polar o-HfO2 with 6.25% of the cations replaced by Ag and 4.69% of the O sites left vacant as compensation, stress-free, Hf30Ag2O61 SQS supercell, one configuration | r²SCAN+rVV10 (remark: not checked against measurements; uncertain, as one strain is very soft) | bulk modulus K (VRH): 206 GPa | arithmetic mean of the Voigt and Reuss shear moduli: 85 GPa
tetragonal (P42/nmc) Hf0.5Zr0.5O2 with Y on 6.25% of the cation sites and Cl on 3.12% of the anion sites, stress-free, one quasi-random Hf15Zr15Y2O62Cl2 cell | r²SCAN+rVV10 (remark: the tetragonal cell is distorted, and is tetragonal only on average) | unit-cell volume per cation site: 34.61 Å^3
gaseous InCl2(AsH3), name: (arsine)dichloroindium | G0W0@ωB97X-D3(BJ)//ωB97X-D3(BJ) (remark: not checked against measurements) | ionisation energy of occupied level 13, counted from the highest, degenerate levels grouped: 22.1 eV | ionisation energy of occupied level 14, counted from the highest, degenerate levels grouped: 23.5 eV | ionisation energy of occupied level 15, counted from the highest, degenerate levels grouped: 23.9 eV | ionisation energy of occupied level 16, counted from the highest, degenerate levels grouped: 25.0 eV | ionisation energy of occupied level 17, counted from the highest, degenerate levels grouped: 25.0 eV | ionisation energy of occupied level 18, counted from the highest, degenerate levels grouped: 25.2 eV
TiN(111) with a full layer of O where the next N would be and H on 1/3 of those O, band of the symmetric Ti-O stretch of OH bonded to three Ti (mixed with the symmetric Ti-O stretch of O bonded to three Ti; the lower in wavenumber of 2 such; one mode per cell), in-plane cell area of 0.9 nm² | rev-vdW-DF2 (remark: such values missed their lab check in r2SCAN+rVV10; an idealized termination) | band position (harmonic approximation): 447 cm-1
alpha-aluminum(III) oxide [R-3c, #167], Ca-on-Al substitution (CaAl), charge +1, spin 1, about C1 symmetry, nucleus: O with 3 Al at 1.87 to 1.96 Å, 1 O at 2.13 Å and 1 Ca at 2.16 Å, 2.13 Å from the atom with the most spin | r²SCAN on HSE06 geometries (remark: in a test radical the isotropic part was over 25% off the all-electron value) | ¹⁷O A_iso: -41.1 MHz | ¹⁷O anisotropic HFCC A_aniso (A∥ = A_iso + 2A_aniso): -36.0 MHz
polar orthorhombic (Pca21) HfO2 with Si on 6.25% of the cation sites and Ti on 6.25% of the cation sites, stress-free, one quasi-random Hf28Si2Ti2O64 cell | DFT (PBEsol) (remark: not checked against measurements; the polar phase is strongly distorted) | ε∞ (mean): 5.13
molybdenum [Im-3m, #229], cleavage along a (100) plane doped with Re at Mo sites, Re coverage 2.52 atoms nm⁻² or 1 per 4 primitive 1×1 cells, no net cell charge, cleavage through a 1.58 Å interlayer gap | PBEsol on rescaled r²SCAN geometries (remark: not checked against measurements; may be of another magnetic state) | change in unrelaxed cleavage energy per Re atom with respect to the pristine crystal: 0.12 eV | peak cohesive stress in unrelaxed cleavage, approximated by the stress at r2SCAN's peak-stress opening: 42.9 GPa | relative shift of the maximum traction from the pure-crystal value, estimated at the opening of maximum traction in r2SCAN: 1.7 %
aqueous Si–N bond cleavage in Si(OH)3-NHSiF3 (Si3N4 cluster model) by H2O with the assistance of H3PO4, explicit solvation by 3 further H2O, 1 mol dm⁻³ etchant, associative mechanism as an alternative to the lowest route found | r²SCAN-D4/SMD//B3LYP-D4 (remark: this method missed its lab check; ωB97M-V's Si-N barriers are far below those from measured etch rates) | Gibbs energy of activation at 25 °C taken as the largest increase from the reactants or any preceding minimum: 65.8 kJ mol⁻¹
reaction CH* → C* + H* on Al-terminated NiAl(100) | r²SCAN+rVV10//rev-vdW-DF2 (remark: the same calculation in rev-vdW-DF2 missed its lab check) | transition-state energy relative to the adsorbed reactant: 1.47 eV
aluminium arsenide [F-43m, #216], relaxed [100] tensile loading at a fixed hydrostatic pressure of −2 GPa, stress and strain measured from equilibrium at that pressure | DFT (r2SCAN) | enthalpy per atom at 1% tensile strain relative to zero strain: 0.6 meV/atom | enthalpy per atom at 2.5% tensile strain relative to zero strain: 3.8 meV/atom | enthalpy per atom at 5% tensile strain relative to zero strain: 15.3 meV/atom | enthalpy per atom at 7.5% tensile strain relative to zero strain: 34.9 meV/atom | enthalpy per atom at 10% tensile strain relative to zero strain: 62.7 meV/atom | enthalpy per atom at 12.5% tensile strain relative to zero strain: 98.4 meV/atom
fluorinated β-Ga2O3(010) with 11.6 F/nm², ligand transfer F* + TiCl4 → Cl* + TiFCl3, which hands Cl to a top Ga atom (originally bonded to 3 F and 2 O), surface area of 1.37 nm² per cell | rev-vdW-DF2//r²SCAN+rVV10 (remark: r2SCAN+rVV10 missed its lab check on barriers; a higher saddle may lie on the way; a lower path may exist; a more strongly bound state lies off this path; the saddle may be that of another motion; the surface is metastable, as it has a lower form) | overall barrier height with desorption, max(Ej − Ei) for state j after state i: 0.88 eV
Ru(0001), with a quarter layer of O in hcp hollows (2×2), surface O atom (bonded to 2 Ru, and to Mo of the adsorbate; 0.5 Å above the adsorbate-free surface's top heavy atom) beside intact adsorbed Mo(C6H6)2, coverage 0.99 per nm² | r²SCAN+rVV10 (remark: partly dissociated, with a bond stretched by over 18%; at best metastable, as a reacted form is lower; a bond of the surface opens) | distance from O to its nearest bonded Ru neighbour: 2.08 angstrom | longest O-Ru bond distance: 2.12 angstrom | distance from surface O to the bonded Mo atom of the adsorbate: 1.96 angstrom
surface reaction SiH3CH3* → CH3* + SiH3* over Si-terminated C54-phase TiSi2(111) pre-covered by 1.7 adsorbed C6H6 per square nanometre, in-plane cell area 1.82 nm² | r²SCAN+rVV10//rev-vdW-DF2 (remark: the same calculation in rev-vdW-DF2 missed its lab check on clean surfaces' barriers) | reverse barrier referenced to the products adsorbed separately: 0.78 eV | transition-state level on the energy profile, with the gas-phase reactant as zero: 0.36 eV
bare monoclinic HfO2(-111), C atom (in C3H5O2; bonded to 3 H and C) of reacted EtCOOH (split into C3H5O2 (on Hf) and H (on O)), coverage 0.76 per nm² | r²SCAN+rVV10 (remark: other products may be lower) | d_C-H: 1.09 angstrom | bonded C–C distance: 1.52 angstrom | height above the topmost non-hydrogen atom of the adsorbate-free surface: 2.8 angstrom
an O vacancy holding one H in amorphous Sn-Zn oxide (Sn:Zn = 1:1), mean over sites | HISS (remark: a learned potential made the glass; not checked against measurements; only 4 of 12 sites gave a value) | min. hopping barrier (single hop), H moving among metals, charge state +1: 1.33 eV
β-Si3N4(0001) with 6.0 NH2 and 6.0 NH per nm², reaction N-H* + N-Ta(NH2)4* → (N)2Ta(NH2)3* + NH3 (condensation; following N-H* + TaCl5 → N-TaCl4* + HCl and then N-TaCl4* + NH3 → N-TaCl3(NH2)* + HCl and then N-TaCl3(NH2)* + NH3 → N-TaCl2(NH2)2* + HCl and then N-TaCl2(NH2)2* + NH3 → N-TaCl(NH2)3* + HCl and then N-TaCl(NH2)3* + NH3 → N-Ta(NH2)4* + HCl; the grafted Ta is bonded to one NH of the surface), 1.50 nm² cell | rev-vdW-DF2//r²SCAN+rVV10 (remark: not checked against measurements; may be largely strain) | Ea: 1.08 eV | reverse activation energy relative to the adsorbed products: 0.55 eV
amorphous ternary oxide containing indium and gallium in a mole ratio of 1 to 2, O atom (bonded to 4 In; 3.53 Å from the defect) at interstitial H (charge -1; as a hydroxyl; nearest metals Ga at 2.4 Å, Ga at 2.5 Å, Ga at 2.6 Å, Ga at 2.6 Å and In at 2.8 Å) | DFT (r2SCAN) (remark: not checked against measurements; a learned potential made the glass; metals trap two of the electrons, and in HSE06 such forms are almost never as stable as charge +1; includes a lasting rearrangement of the glass; without the cell's charged background, about 0.2 eV higher per unit of positive charge; with the core hole its sign may differ) | initial-state oxygen 1s core-electron binding energy minus its mean value in the film without defects: -0.14 eV | initial-state chemical shift of the O 1s XPS binding energy from the same atom's defect-free value: -0.08 eV
pentatitanium trisilicide [P63/mcm, #193], H hopping between interstitial positions, over-barrier hopping only, D_min direction, lying in the (001) plane | r²SCAN+rVV10 + harmonic transition-state theory on rescaled r²SCAN geometries and vibrations (remark: not checked against measurements) | base-10 logarithm of the diffusivity D (m²/s) at 100 °C: -26.5 | base-10 logarithm of the diffusivity D (m²/s) at 400 °C: -17.2 | base-10 logarithm of the diffusivity D (m²/s) at 800 °C: -12.9 | diffusion activation energy Q (from the slope of the Arrhenius plot at 400 °C): 1.54 eV | base-10 logarithm of the Arrhenius prefactor for diffusion in m²/s at 400 °C: -5.6
α-quartz silicon(IV) oxide, Ga–Mg defect pair (GaSi–MgSi), q = 0, S = 1/2, approximately C1 symmetry | hybrid DFT (HSE06) | spin population summed over all Ga atoms: 0.00 electrons | spin population summed over all Mg atoms: 0.00 electrons | spin population summed over all O atoms: 1.00 electrons | spin population summed over all Si atoms: 0.00 electrons
pristine Cu(111), C atom (bonded to 3 H and O; C-O 1.42 Å; one of 2 alike) of intact adsorbed Al(OMe)3, adsorbed at an areal density of 1.14/nm² | RPBE ΔSCF on r²SCAN+rVV10 geometries (remark: its lab check passed, but had no case like this) | C 1s core-level binding energy relative to EF (calibrated against one experimental peak): 285.75 eV
the aqueous cleavage of the Ge-Si bond of Ge(SiH3)(OH)2-SiH3 (a cluster model of SiGe) by OH⁻, 2 further explicit waters, etchant at 1 mol/L, associative path | LC-ωPBE-D3(BJ)/SMD//B3LYP-D4 (remark: this method missed its lab check) | relative Gibbs energy of the post-reaction complex (25 °C, separated reactants as zero): -23.0 kJ mol⁻¹
hydroxylated rutile SnO2(110), with 4.7 terminal OH and 4.7 bridging OH per nm², ordered monolayer of the silanetriol C10H7F17O3Si (O-H* + R-Si(OH)3 → O-Si(OH)2R* + H2O, R = 1H,1H,2H,2H-perfluorodecyl), 3.11 molecules/nm², 2 per cell | r²SCAN+rVV10 on rev-vdW-DF2 geometries (remark: this kind of calculation missed its lab check; sensitive to the slab's thickness; such changes were mostly too negative; the silanes aren't cross-linked) | WF shift vs. uncoated substrate (flat-band vacuum-level step): 1.09 eV
clean In0.5Ga0.5As(110) slab, surface Ga atom (bonded to 3 As, and to O of the adsorbate; 0.6 Å below the adsorbate-free surface's top heavy atom) beside intact adsorbed iPrOH, adsorbed at an areal density of 0.69/nm² | r²SCAN ΔSCF on r²SCAN+rVV10 geometries (remark: its lab check passed, but had no case like this; the alloy is an ordered stand-in) | Ga 2p3/2 BE shift from the substrate signal: 0.11 eV | ΔBE_initial(Ga 2p3/2) vs. substrate peak: -0.22 eV | core-hole screening contribution to the Ga 2p3/2 BE shift relative to the substrate signal: 0.33 eV
M-phase (P21/c) ZrO2 (-111) film with 6 layers of metal ions and vacuum on both sides, clean, 1 Hf-for-Zr substitution per surface cell of 44 Å², dopants in the second cation layer | PBEsol on r²SCAN+rVV10 geometries (remark: not checked against measurements) | solution energy (taking up monoclinic HfO2 and giving off monoclinic ZrO2): 0.005 eV per Hf | change in vacuum-level discontinuity on dopant incorporation (surface near the dopants minus remote surface): 0.02 eV